When TS2 for cleavage of the Si–O bond of the SiO₂ model cluster SiF₃-OSiH₃ by HF in water (4 further explicit waters, etchant at 1 mol/L, associative path; at this point: Si-O forms) is calculated with ωB97M-V/SMD//B3LYP-D4, the WBI of the Si–O bond to the leaving group is 0.62, the IAO charge on the central Si atom is 2.03 e, the IAO atomic charge on the departing O atom is -0.99 e and the Wiberg bond index of the forming Si–O bond is 0.06.